Relaxed structures from a DFT study of interstitial O near the interface of amorphous HfO2 on amorphous InGa3Zn2O8

They can include metastable forms and reference structures, such as a clean host or a free molecule. Learned potentials proposed many of the starting structures, and made any amorphous part.

A periodic cell (Ga30Hf40In10O161Zn20, charge -2), relaxed in r2SCAN:
261
Lattice="11 0 0 0 11 0 0 0 25.96" pbc="T T T"
O 6.288 8.407 0
Ga 0.901 4.836 0.154
O 0.661 1.336 0.367
Ga 1.818 9.362 0.544
O 4.525 5.742 0.749
O 4.298 10.995 0.667
O 0.512 8.085 0.833
O 10.287 5.829 0.917
O 3.451 8.463 0.909
Zn 4.792 1.89 0.987
In 9.772 2.465 1.086
O 7.712 9.988 1.29
O 1.838 5.524 1.644
Zn 7.308 0.872 1.684
O 7.188 5.864 1.678
Zn 7.087 7.984 1.764
In 9.799 9.831 1.796
O 1.059 10.379 1.931
Ga 1.412 1.306 2.12
O 6.246 2.626 2.122
Zn 5.724 4.58 2.083
Ga 4.508 9.787 2.098
O 3.168 2.038 2.173
Ga 0.509 6.776 2.248
O 9.026 7.798 2.306
O 0.596 3.052 2.37
O 9.358 0.88 2.458
Ga 8.889 5.628 2.518
In 3.47 6.786 2.451
O 8.908 3.739 2.552
Zn 2.627 3.856 2.674
O 5.241 8.096 2.849
O 5.76 0.08 2.971
O 1.702 7.862 3.146
O 4.23 4.926 3.357
O 10.578 5.816 3.537
O 3.341 10.169 3.483
Zn 7.566 2.86 3.631
Zn 4.038 1.018 3.719
Ga 1.49 9.675 3.72
Ga 0.141 4.084 3.881
O 1.156 0.78 4.049
O 10.291 9.669 3.952
O 8.144 6.099 4.249
In 10.06 0.823 4.507
O 1.883 4.31 4.518
In 9.036 7.992 4.46
Ga 6.729 10.694 4.466
Ga 5.437 7.924 4.714
O 7.089 8.93 4.674
O 3.477 6.948 4.846
O 7.98 1.042 4.897
O 10.232 2.99 5.035
O 6.517 3.651 4.99
Ga 3.435 5.098 5.125
O 3.64 2.012 5.254
Ga 7.194 5.231 5.522
O 1.578 9.334 5.571
O 5.899 6.5 5.74
O 5.838 0.276 5.961
In 1.844 1.313 6.003
Zn 5.016 2.981 6.134
Ga 2.743 8.066 6.1
O 4.543 8.747 6.316
O 9.667 7.98 6.431
O 10.79 0.352 6.551
Zn 10.987 9.352 6.692
Ga 7.418 1.192 6.767
Ga 10.353 3.474 6.829
O 3.996 4.606 6.803
O 10.62 5.273 7.067
Ga 4.696 10.439 7.098
O 8.015 5.184 7.18
O 0.986 2.714 7.299
O 2.972 0.055 7.365
Zn 5.606 7.272 7.437
O 9.011 2.299 7.451
O 6.249 2.413 7.488
Ga 9.166 6.603 7.534
O 2.001 7.479 7.671
O 8.263 10.759 7.721
Ga 9.842 0.69 8.193
Zn 0.99 5.828 8.176
O 7.337 7.662 8.29
O 5.696 10.402 8.617
In 7.665 3.663 8.722
Ga 4.186 4.745 8.737
O 0.333 9.829 8.659
Ga 7.377 9.469 8.82
Zn 1.853 2.656 8.93
O 4.489 6.779 8.918
Ga 2.132 10.385 8.875
O 3.776 2.944 9.097
Zn 5.373 1.681 9.166
O 10.125 6.963 9.162
O 5.974 4.756 9.344
Ga 2.78 7.456 9.429
O 9.536 4.027 9.649
O 2.346 5.53 9.556
O 3.374 9.243 9.605
O 7.167 1.958 9.805
O 1.905 0.813 9.957
O 9.891 1.038 10.027
Ga 10.639 8.685 10.001
O 8.846 9.309 10.123
In 6.327 6.69 10.176
Ga 9.623 5.672 10.43
O 6.379 8.925 10.537
O 1.27 7.856 10.578
O 4.719 0.807 10.749
O 1.382 3.234 10.687
Ga 4.787 9.99 10.655
Ga 8.28 1.382 11.033
Zn 0.459 0.336 11.091
O 7.994 5.947 11.177
In 3.23 2.097 11.312
Ga 1.904 4.941 11.445
In 10.554 3.093 11.652
O 3.6 4.139 11.673
O 10.921 5.296 11.669
Ga 7.843 9.319 11.692
O 10.918 9.557 11.812
O 5.202 6.64 11.934
O 7.655 0.106 12.247
O 8.598 2.733 12.232
O 4.51 9.548 12.424
Zn 7.706 4.468 12.485
Ga 1.049 8.051 12.483
Ga 4.812 5.035 12.642
O 0.021 1.287 12.687
O 2.048 6.372 12.765
O 2.73 1.163 13.097
Zn 5.637 8.143 13.129
O 7.594 8.301 13.132
O 1.123 3.773 13.262
O 6.062 3.846 13.277
Zn 10.231 10.501 13.386
O 10.6 7.396 13.484
Zn 3.264 10.354 13.595
O 8.98 5.131 13.803
Hf 0.134 5.484 13.902
O 2.077 8.707 13.936
Zn 8.766 7.214 14.247
Hf 7.176 0.796 14.273
Hf 1.367 2.031 14.32
O 4.19 5.354 14.383
Hf 3.111 7.062 14.679
O 8.84 10.8 14.722
O 10.372 2.781 14.927
O 4.967 7.934 14.934
O 0.411 10.824 14.867
O 5.391 1.774 14.954
Hf 5.118 3.781 15.258
O 1.647 5.78 15.274
O 6.158 10.422 15.323
O 8.043 2.107 15.474
O 2.986 3.015 15.499
O 3.105 10.584 15.542
Hf 8.823 4.071 15.616
O 6.892 4.88 15.751
O 10.189 5.655 15.795
Hf 9.947 1.059 15.985
O 8.064 7.79 16.007
O 1.022 1.543 16.323
Hf 1.34 9.627 16.271
Hf 4.657 0.484 16.393
Hf 6.259 8.631 16.392
O 2.685 7.797 16.578
O 0.02 8.007 16.706
Hf 0.753 6.081 17.058
O 0.259 3.928 17.217
Hf 2.042 2.957 17.323
O 5.166 3.905 17.266
O 10.34 10.365 17.376
O 8.526 4.271 17.626
O 5.514 7.134 17.588
O 6.103 1.144 17.705
Hf 9.211 8.408 17.672
O 4.914 9.73 17.676
Hf 6.821 5.481 17.802
O 3.573 1.63 17.913
O 9.582 1.799 17.859
O 7.548 9.598 17.874
O 2.158 10.044 18.017
O 2.335 4.947 18.055
Hf 3.671 8.093 18.405
O 8.262 6.797 18.615
Hf 10.126 3.61 18.843
O 1.127 1.747 18.946
Hf 5.337 2.711 18.9
O 10.802 5.756 18.905
O 1.723 7.534 19.061
Hf 10.259 0.399 19.16
Hf 6.621 10.919 19.25
Hf 2.752 0.409 19.45
O 6.202 4.608 19.514
O 10.159 8.407 19.515
O 3.932 6.466 19.695
O 7.042 2.01 19.859
Hf 1.841 5.63 19.926
O 4.745 0.899 20.052
O 3.461 9.407 20.087
O 8.532 10.747 20.081
O 8.909 4.51 20.236
O 0.786 3.927 20.346
O 0.827 10.715 20.312
O 9.894 2.047 20.428
Hf 9.486 6.464 20.397
O 4.181 3.398 20.453
Hf 0.945 8.717 20.551
O 6.248 9.717 20.904
Hf 4.794 5.294 21.17
O 2.473 1.482 21.259
Hf 7.686 3.261 21.268
O 0.417 6.763 21.304
O 8.101 7.651 21.317
Hf 0.649 2.232 21.405
O 2.723 5.586 21.759
Hf 8.187 9.598 21.793
Hf 4.474 9.016 21.866
Hf 4.289 1.983 22.046
O 6.681 4.888 22.02
O 5.349 7.148 22.03
O 10.302 9.374 21.974
O 2.353 8.418 22.12
O 6.292 2.137 22.522
O 9.164 5.687 22.501
O 4.359 10.927 22.557
O 8.756 2.756 22.918
O 4.29 3.954 22.917
Hf 7.274 6.663 22.951
O 0.546 3.408 23.069
Hf 1.691 6.758 23.069
O 0.465 0.903 23.206
O 7.165 8.736 23.438
O 8.718 10.737 23.479
Hf 10.714 10.138 23.747
Hf 9.765 4.294 23.784
O 3.239 1.685 24.045
O 0.424 8.205 24.002
O 4.278 8.887 24.028
Hf 7.157 2.226 24.406
O 3.13 6.335 24.424
O 0.339 5.772 24.48
O 5.821 5.955 24.484
Hf 1.317 2.137 24.628
Hf 3.976 10.828 24.569
O 6.125 0.318 24.724
Hf 4.179 4.471 24.79
O 8.443 6.754 24.755
O 8.097 3.982 24.985
O 1.948 10.311 24.952
Hf 7.529 9.932 25.111
O 5.477 3.014 25.414
Hf 10.226 7.342 25.374
Hf 4.655 7.435 25.372
O 10.722 3.479 25.493
O 2.364 3.8 25.459
O 9.644 9.429 25.501
Zn 7.28 5.505 25.782
O 8.27 1.337 25.882

A periodic cell (Ga30Hf40In10O161Zn20, charge -2), relaxed in r2SCAN:
261
Lattice="11 0 0 0 11 0 0 0 25.96" pbc="T T T"
O 6.297 8.376 -0.001
Ga 0.897 4.823 0.166
O 0.659 1.328 0.379
Ga 1.819 9.353 0.553
O 4.307 10.991 0.663
O 4.526 5.739 0.757
O 0.509 8.08 0.834
O 10.297 5.826 0.924
O 3.456 8.456 0.914
Zn 4.79 1.89 0.989
In 9.755 2.454 1.093
O 7.715 9.963 1.293
Zn 7.306 0.856 1.696
O 1.845 5.517 1.654
O 7.191 5.861 1.699
Zn 7.087 7.977 1.777
In 9.797 9.809 1.81
O 1.054 10.373 1.936
Ga 1.414 1.307 2.128
O 6.235 2.633 2.136
Zn 5.712 4.583 2.09
Ga 4.513 9.789 2.099
O 3.171 2.04 2.179
Ga 0.515 6.771 2.252
O 9.022 7.778 2.349
O 0.595 3.052 2.372
O 9.346 0.867 2.466
In 3.474 6.782 2.468
O 8.904 3.739 2.559
Ga 8.887 5.63 2.554
Zn 2.64 3.856 2.7
O 5.245 8.102 2.86
O 5.78 0.079 2.98
O 1.705 7.865 3.151
O 4.234 4.927 3.384
O 10.589 5.811 3.545
O 3.347 10.184 3.48
Zn 7.55 2.887 3.643
Zn 4.06 1.031 3.723
Ga 1.498 9.682 3.72
Ga 0.151 4.08 3.879
O 1.158 0.789 4.048
O 10.289 9.664 3.969
O 8.176 6.07 4.315
In 10.066 0.818 4.513
O 1.885 4.312 4.541
In 9.045 7.982 4.504
Ga 6.742 10.71 4.49
Ga 5.447 7.937 4.724
O 7.1 8.942 4.694
O 7.997 1.058 4.931
O 3.474 6.947 4.862
O 10.219 2.998 5.033
O 6.543 3.639 5.051
Ga 3.442 5.096 5.167
O 3.658 2.022 5.259
Ga 7.203 5.223 5.593
O 1.59 9.373 5.574
O 5.908 6.506 5.739
O 5.838 0.308 5.967
In 1.865 1.306 6.005
Ga 2.739 8.083 6.097
Zn 5.013 2.989 6.187
O 4.542 8.764 6.315
O 9.718 7.957 6.466
O 10.791 0.395 6.558
Zn 10.995 9.385 6.7
Ga 7.434 1.209 6.79
Ga 10.395 3.456 6.811
O 4.03 4.623 6.847
Ga 4.684 10.456 7.097
O 10.521 5.221 7.242
O 1.034 2.733 7.281
O 7.937 5.212 7.307
O 2.971 0.091 7.403
Zn 5.601 7.273 7.434
O 6.278 2.428 7.532
O 9.075 2.384 7.61
Ga 9.085 6.666 7.628
O 1.978 7.519 7.662
O 8.308 10.815 7.722
Zn 0.905 5.931 8.243
O 7.368 7.723 8.22
Ga 9.896 0.689 8.27
O 5.738 10.469 8.576
O 0.318 9.925 8.663
In 7.629 3.65 8.814
Ga 4.147 4.725 8.842
Ga 7.394 9.52 8.811
O 4.501 6.784 8.919
Ga 2.133 10.448 8.937
Zn 1.766 2.654 8.976
O 3.741 2.885 9.052
Zn 5.419 1.599 9.157
O 10.168 6.957 9.212
Ga 2.797 7.497 9.395
O 5.963 4.76 9.472
O 2.332 5.575 9.534
O 3.42 9.278 9.533
O 7.196 1.919 9.878
Ga 10.642 8.761 10.011
O 1.85 0.817 10.078
O 9.933 1.124 10.12
O 8.876 9.467 10.062
In 6.329 6.726 10.162
O 1.308 7.957 10.535
O 6.359 8.927 10.478
O 8.803 4.263 10.555
O 4.725 0.785 10.741
O 1.221 3.307 10.669
Ga 9.541 5.961 10.722
Ga 4.801 9.978 10.664
Ga 8.258 1.127 11.052
In 3.27 2.15 11.214
O 8.161 7.018 11.162
Zn 0.41 0.33 11.316
O 3.719 4.236 11.362
Ga 1.945 4.96 11.414
Ga 7.906 8.981 11.63
O 10.943 5.35 11.718
In 10.429 3.108 11.849
O 10.891 9.537 11.868
O 5.327 6.661 11.974
O 7.59 10.847 12.197
Zn 7.755 4.09 12.436
O 4.396 9.466 12.379
O 8.497 2.25 12.533
Ga 4.851 5.022 12.524
Ga 1.138 8.099 12.457
O 2.161 6.507 12.68
O 0.255 1.454 12.818
O 2.945 1.304 13.08
O 1.664 4.068 13.123
Zn 5.657 8.219 13.149
O 6.037 3.79 13.155
O 7.596 8.437 13.345
O 10.589 7.512 13.496
O 8.814 5.208 13.645
Zn 3.325 10.447 13.569
Zn 10.073 9.414 13.826
Hf 0.171 5.484 13.856
O 2.136 8.704 14.009
Hf 7.411 0.808 14.111
Hf 1.571 2.363 14.104
O 10.585 3.561 14.282
O 4.22 5.287 14.273
Zn 8.466 6.992 14.272
Hf 3.179 6.979 14.595
O 8.837 10.633 14.728
O 5.687 1.834 14.939
O 4.979 7.894 14.929
O 0.275 10.372 15.041
Hf 5.218 3.784 15.204
O 1.651 5.783 15.24
O 8.515 2.074 15.32
O 6.196 10.435 15.253
O 3.152 2.986 15.515
O 3.17 10.668 15.495
Hf 8.954 4.117 15.559
O 6.982 4.87 15.671
O 10.125 5.807 15.718
O 0.849 1.715 15.915
Hf 10.034 0.766 16.004
O 8.038 7.74 16.059
Hf 1.589 9.402 16.142
Hf 4.785 0.54 16.291
Hf 6.261 8.67 16.367
O 2.786 7.666 16.554
O 0.062 7.996 16.784
O 0.143 3.919 17.042
Hf 0.716 6.06 17.017
Hf 1.974 2.896 17.221
O 5.276 3.916 17.227
O 10.06 10.31 17.469
O 8.527 4.228 17.581
O 5.534 7.129 17.58
O 4.908 9.748 17.632
O 6.143 1.137 17.692
Hf 9.191 8.356 17.691
O 9.647 1.754 17.823
Hf 6.835 5.458 17.768
O 3.589 1.658 17.852
O 7.487 9.511 17.932
O 2.178 9.988 17.937
O 2.271 4.807 18.001
Hf 3.721 8.04 18.389
O 8.264 6.731 18.648
O 1.143 1.671 18.715
Hf 10.107 3.568 18.78
Hf 5.337 2.705 18.865
O 10.812 5.695 18.875
O 1.749 7.474 19.03
Hf 10.21 0.369 19.189
Hf 6.584 10.88 19.248
Hf 2.748 0.383 19.343
O 6.218 4.591 19.502
O 10.158 8.339 19.532
O 3.926 6.373 19.636
O 7.022 1.991 19.858
Hf 1.845 5.566 19.884
O 4.723 0.868 20.009
O 3.471 9.36 20.051
O 8.49 10.727 20.099
O 8.923 4.447 20.208
O 0.845 10.67 20.22
O 0.802 3.851 20.292
O 9.92 2.015 20.418
O 4.192 3.376 20.433
Hf 9.484 6.415 20.388
Hf 0.958 8.672 20.503
O 6.232 9.695 20.93
O 2.434 1.488 21.17
Hf 4.788 5.266 21.152
Hf 7.663 3.251 21.255
O 0.427 6.712 21.276
O 8.11 7.623 21.32
Hf 0.628 2.237 21.451
O 2.717 5.555 21.727
Hf 8.181 9.569 21.797
Hf 4.453 8.996 21.853
Hf 4.259 1.954 22.008
O 6.665 4.866 22.017
O 5.337 7.128 22.008
O 10.311 9.381 21.952
O 2.343 8.389 22.099
O 6.261 2.116 22.512
O 9.152 5.641 22.465
O 4.31 10.911 22.535
O 8.737 2.751 22.915
O 4.268 3.926 22.901
Hf 7.269 6.637 22.939
Hf 1.683 6.726 23.043
O 0.525 3.41 23.086
O 0.463 0.89 23.216
O 7.188 8.693 23.456
O 8.714 10.716 23.479
Hf 10.711 10.115 23.736
Hf 9.725 4.297 23.81
O 3.213 1.668 24.023
O 0.417 8.18 23.982
O 4.282 8.877 24.024
Hf 7.137 2.196 24.392
O 3.134 6.319 24.402
O 0.342 5.752 24.478
O 5.817 5.935 24.484
Hf 1.306 2.131 24.642
Hf 3.968 10.818 24.558
O 6.115 0.289 24.7
O 8.476 6.658 24.731
Hf 4.173 4.454 24.768
O 8.069 3.946 25.003
O 1.947 10.292 24.956
Hf 7.527 9.914 25.115
O 5.46 2.989 25.401
Hf 10.232 7.323 25.368
Hf 4.651 7.421 25.37
O 10.708 3.47 25.506
O 2.36 3.79 25.46
O 9.635 9.395 25.494
Zn 7.267 5.485 25.8
O 8.247 1.312 25.887

A periodic cell (Ga30Hf40In10O161Zn20), relaxed in r2SCAN:
261
Lattice="11 0 0 0 11 0 0 0 25.96" pbc="T T T"
Ga 0.86 4.896 0.199
O 0.627 1.364 0.387
Ga 1.812 9.364 0.562
O 4.272 0.013 0.655
O 4.508 5.777 0.688
O 0.661 7.953 0.746
O 3.473 8.495 0.914
Zn 4.726 1.911 1.017
O 10.237 5.841 0.961
In 9.703 2.513 1.136
O 7.657 10.018 1.345
Zn 7.26 0.913 1.746
O 1.811 5.539 1.684
O 7.176 5.915 1.674
Zn 7.081 8.011 1.814
In 9.748 9.907 1.865
O 0.972 10.361 1.916
O 6.19 2.636 2.136
Zn 5.748 4.597 2.073
Ga 4.5 9.809 2.116
Ga 1.344 1.323 2.157
O 3.104 2.047 2.182
Ga 0.456 6.782 2.292
O 9.091 7.861 2.28
O 0.505 3.056 2.438
In 3.443 6.829 2.435
O 9.312 0.924 2.487
Ga 8.853 5.595 2.542
O 8.781 3.726 2.607
Zn 2.566 3.871 2.635
O 5.253 8.115 2.859
O 5.716 0.099 2.996
O 1.633 7.886 3.173
O 4.235 4.925 3.26
O 3.283 10.204 3.444
O 10.514 5.8 3.578
Zn 3.987 1.039 3.745
Zn 7.438 2.862 3.715
Ga 1.443 9.706 3.73
Ga 0.136 4.094 4.005
O 10.255 9.724 4.019
O 1.125 0.776 4.059
O 8.03 6.174 4.197
O 1.902 4.371 4.468
In 9.043 7.998 4.456
Ga 6.692 10.662 4.473
In 10.028 0.894 4.556
O 3.541 6.969 4.727
Ga 5.476 7.851 4.744
O 7.092 8.907 4.681
O 7.927 1.038 4.888
Ga 3.517 5.101 5.004
O 6.438 3.702 5.085
O 10.257 2.984 5.164
O 3.616 2.019 5.293
Ga 7.242 5.259 5.558
O 1.617 9.354 5.575
O 5.857 6.423 5.834
O 5.819 0.223 5.981
In 1.83 1.292 6.034
Ga 2.761 8.039 6.016
Zn 4.908 3.036 6.266
O 4.544 8.681 6.328
O 9.754 7.912 6.394
O 10.808 0.329 6.574
Zn 10.998 9.341 6.633
Ga 7.396 1.138 6.756
O 3.691 4.649 6.777
O 0.035 5.193 6.857
Ga 10.322 3.476 7.034
O 8.332 5.107 7.045
Ga 4.671 10.366 7.093
O 2.974 0.041 7.387
O 8.976 2.166 7.433
O 1.027 2.707 7.367
Zn 1.862 5.197 7.424
Ga 9.702 6.374 7.37
O 6.232 2.374 7.494
Zn 5.409 7.126 7.546
O 2.116 7.252 7.528
O 8.236 10.688 7.744
Ga 9.831 0.597 8.195
O 7.134 7.628 8.337
In 7.7 3.634 8.622
O 0.351 9.742 8.629
O 5.671 10.342 8.619
Ga 7.355 9.39 8.815
Ga 2.133 10.309 8.862
Zn 1.781 2.542 9.03
Zn 5.484 1.474 9.123
O 3.809 2.822 9.104
O 9.74 4.012 9.129
O 10.059 6.904 9.131
O 4.464 6.646 9.166
Ga 4.229 4.66 9.325
O 6.099 4.738 9.338
Ga 2.679 7.305 9.336
O 2.304 5.363 9.497
O 3.349 9.106 9.516
O 7.182 2.034 9.851
Ga 10.631 8.552 9.901
O 1.948 0.697 10.013
O 9.944 0.963 10.038
O 8.908 9.26 10.126
In 6.588 6.65 10.164
Ga 9.833 5.447 10.257
O 1.233 7.78 10.563
O 6.462 8.929 10.599
Ga 4.776 9.819 10.582
O 4.849 0.635 10.748
O 1.456 3.063 10.842
Ga 8.35 1.368 10.967
Zn 0.469 0.301 11.139
In 3.414 2.023 11.148
O 8.226 5.645 11.126
O 3.82 4.256 11.332
Ga 1.968 4.867 11.346
O 0.05 5.141 11.63
Ga 7.94 9.348 11.7
O -0.001 9.567 11.912
O 5.614 6.523 11.991
In 10.721 3.015 12.096
O 8.7 2.682 12.185
O 7.746 0.139 12.264
O 4.407 9.239 12.323
Zn 7.729 4.353 12.483
Ga 1.093 8.049 12.451
Ga 4.949 4.978 12.555
O 2.154 6.372 12.734
O 0.315 1.176 12.954
O 3.213 1.158 13.005
Zn 5.79 8.095 13.112
O 6.047 3.656 13.22
O 7.731 8.361 13.173
O 1.64 3.755 13.294
O 10.614 7.3 13.368
Zn 3.477 10.276 13.54
Zn 10.363 10.381 13.528
Hf 0.395 5.492 13.854
O 10.161 3.936 13.985
O 2.1 8.654 14.033
Hf 7.329 0.846 14.228
Hf 1.892 2.015 14.169
O 4.245 5.289 14.254
O 7.88 5.406 14.341
Zn 8.92 7.413 14.405
Hf 3.22 6.996 14.629
O 8.85 10.734 14.766
O 5.016 7.917 14.908
O 5.642 1.803 15.035
Hf 5.144 3.727 15.19
O 0.281 10.516 15.199
O 8.5 2.185 15.301
O 1.751 5.736 15.335
O 6.19 10.458 15.262
O 3.048 10.881 15.361
O 7.016 4.958 15.472
O 3.207 2.936 15.55
O 10.171 5.96 15.598
Hf 9.05 4.206 15.678
O 0.732 1.921 15.853
Hf 9.978 0.872 16.103
O 8.073 7.879 16.117
Hf 1.587 9.442 16.159
Hf 4.697 0.532 16.382
Hf 6.246 8.708 16.395
O 2.766 7.702 16.572
O 0.031 8.117 16.813
O 10.995 4.047 16.981
Hf 0.684 6.184 17.031
O 5.497 4.007 17.145
Hf 1.874 2.996 17.224
O 4.78 9.752 17.494
O 8.446 4.377 17.612
O 5.506 7.192 17.611
O 9.962 10.44 17.568
O 6.073 1.169 17.741
Hf 9.151 8.515 17.785
O 3.55 1.79 17.87
O 9.581 1.894 17.879
O 2.167 10.155 17.886
O 2.184 4.859 18.014
Hf 6.825 5.62 17.963
O 7.384 9.597 18.018
Hf 3.673 8.094 18.432
O 1.086 1.799 18.674
O 8.222 6.88 18.727
Hf 5.321 2.806 18.87
Hf 10.062 3.699 18.85
O 10.757 5.797 18.857
O 1.701 7.58 19.034
Hf 10.185 0.512 19.268
Hf 6.595 0.021 19.372
Hf 2.718 0.502 19.378
O 6.107 4.752 19.542
O 10.136 8.435 19.585
O 3.853 6.435 19.659
O 6.996 2.13 19.867
Hf 1.801 5.673 19.92
O 4.7 0.958 20.022
O 3.46 9.459 20.033
O 8.816 4.554 20.173
O 0.843 10.767 20.193
O 8.488 10.855 20.181
O 0.724 3.968 20.302
O 4.19 3.448 20.446
Hf 9.474 6.497 20.445
O 9.884 2.153 20.487
Hf 0.921 8.776 20.565
O 6.237 9.811 21.016
O 2.381 1.642 21.16
Hf 4.731 5.336 21.232
O 0.409 6.792 21.282
Hf 7.67 3.32 21.354
O 8.118 7.71 21.352
Hf 0.586 2.388 21.553
O 2.66 5.613 21.752
Hf 4.422 9.078 21.875
Hf 8.199 9.648 21.878
O 6.634 4.92 22.04
O 5.332 7.213 21.995
O 10.338 9.506 21.975
Hf 4.223 2.044 22.05
O 2.323 8.454 22.111
O 9.132 5.647 22.407
O 6.242 2.179 22.52
O 4.225 10.993 22.525
O 4.239 4.008 22.924
Hf 7.271 6.693 22.946
O 8.709 2.847 23.009
Hf 1.644 6.789 23.098
O 0.451 0.987 23.236
O 0.48 3.544 23.151
O 7.285 8.718 23.531
O 8.736 10.786 23.538
Hf 10.733 10.195 23.804
Hf 9.636 4.448 23.943
O 3.17 1.74 24.041
O 0.325 8.22 23.966
O 4.298 8.952 24.012
Hf 7.096 2.226 24.442
O 3.128 6.404 24.388
O 0.32 5.823 24.526
O 5.821 6.006 24.452
Hf 3.919 10.884 24.57
O 6.068 0.324 24.674
Hf 1.264 2.226 24.689
O 8.553 6.483 24.676
Hf 4.143 4.523 24.828
O 1.898 10.296 24.945
O 8.037 3.921 25.151
Hf 7.518 10.016 25.187
O 5.408 3.026 25.417
Hf 10.199 7.401 25.433
Hf 4.671 7.494 25.365
O 2.333 3.864 25.492
O 10.677 3.524 25.553
O 9.641 9.443 25.563
Zn 7.202 5.516 25.797
O 8.198 1.271 25.89
O 6.334 8.407 25.956
